Calculated properties

crystal; space group; case; experimental value; theory; result
TiAsCl; P3m1, #156; (0001) biaxial strain, ε = +3%; -; PBE+D3(BJ); "unit-cell parameter a 3.561 angstrom; lattice constant c 5.816 angstrom; volumetric mass density 4.115 g/cm³; mean nearest-neighbour distance 2.521 angstrom; minimum first-shell distance around Cl 2.586 angstrom; largest Cl–ligand distance in the first coordination shell 2.586 angstrom"
Zr2TlC; P63/mmc; -; -; PBEsol; theoretical band gap 0.00 eV
HfGe2SiO8; C222; -; -; MACE-MPA-0 (machine-learned potential); "G_Hill 78.83 GPa; Hill Young's modulus EH 204.8 GPa; isotropic Poisson ratio (VRH) 0.299; polycrystalline longitudinal sound velocity 6.767 km s⁻¹; transverse sound velocity vt of the polycrystalline aggregate 3.624 km s⁻¹; Debye temperature derived from elastic moduli 540.8 K"
HfMn4Al8; I4/mmm, #139; -; -; MACE-MPA-0 (machine-learned potential); "G_Hill 77.73 GPa; Hill Young's modulus EH 189.3 GPa; elastic modulus C11 273.9 GPa; elastic modulus C12 44.21 GPa; elastic modulus C13 49.43 GPa; elastic modulus C33 187.0 GPa"
LaSiGeTaO8; I-4m2, #119; (100) biaxial strain, ε = -1.5%; -; PBEsol; mean atomic volume 12.1 Å³ per atom
BaHfSi3O9; P-6c2; +1.6% biaxial strain in the (0001) plane; -; BLYP; conduction-band effective mass 0.66 m_0
Gd3AlO6; Cmc21, #36; -; -; PBE+U; largest local magnetic moment (spin contribution) 6.840 μ_B
Zr4Fe6AlSb; P-3m1, #164; FM; -; LDA; "D(E) averaged from about 0.4 eV below to about 0.4 eV above EF 0.848 states/eV per atom; spin polarisation in the vicinity of the Fermi level -15.24 %; largest local magnetic moment (spin contribution) 1.354 μ_B"
YInN2; P4/mmm, #123; -; -; PBEsol; bulk modulus B0 166 GPa
WMoN2; P-3m1; at 16 GPa; -; PBE; "D(E) averaged from about 0.2 eV below to about 0.2 eV above EF 0.425 states/eV per atom; average band velocity magnitude at EF 7.594 10⁵ m/s"
Cs2CaCl4; I4/mmm; on the lattice of Cs2CrCl4; -; PBEsol; "mean nearest-neighbour distance 2.751 angstrom; mean distance between the calcium site and the 6 closest atoms 2.564 angstrom"
cadmium gallium sulfide (CdGa2S4); Fd-3m, #227; uniaxially strained by -2.4% along [001]; unstrained CdGa2S4 (tetragonal chalcopyrite type, I-4): density = 3.94 g/cm³ (directly measured); r²SCAN; "volumetric mass density 4.475 g/cm³; mean nearest-neighbour distance 2.447 angstrom; minimum first-shell distance around S 2.438 angstrom; largest S–ligand distance in the first coordination shell 2.498 angstrom; average lateral strain 1.078 %"